First-principles data

Compound	System	Functional	Calculated smallest direct gap [eV]
ScGe<sub>2</sub>SbS<sub>5</sub>	2D sheet	r2SCAN+rVV10	0.932
PbSe	sheet, two layers, parallel, Pb over a hollow	r²SCAN	0.542
BiSbTe<sub>3</sub>	2D sheet, two layers, parallel, Te over Te	HSE	1.112
MoTe2	sheet, two layers, turned 180°, Te over a hollow	LDA	1.174